Simulation summary

* gaseous CuC10H19N2 in the saturated vapor over solid Cu2(C10H19N2)2 (C10H19N2 has SMILES CC(C)(C)N=C1CCC(C)(C)[N-]1), molecular crystal, space group P21/c, 2 formula units per primitive cell: r2SCAN-D4//rev-vdW-DF2 (remark: the same calculation in rev-vdW-DF2 missed its lab check on differences between like compounds; melting and decomposition are ignored; this method overstates metal-organics' vapor pressures, on average over tenfold) mole fraction in the saturated vapor at a total pressure of 1 Torr 3.2e-20
* gaseous HfC17H35NO5 in the saturated vapor over solid Hf2(C8H14NO2)2(OiPr)6 (C8H14NO2 has SMILES COCCN=C(C)C=C(C)[O-]), molecular crystal, space group P-1, 1 formula unit per primitive cell, hypothetical packing copied from the Zr analogue: r2SCAN-D4//rev-vdW-DF2 (remark: the same calculation in rev-vdW-DF2 missed its lab check on differences between like compounds; melting and decomposition are ignored; this method overstates metal-organics' vapor pressures, on average over tenfold) mole fraction in the saturated vapor at a total pressure of 1 Torr 0.86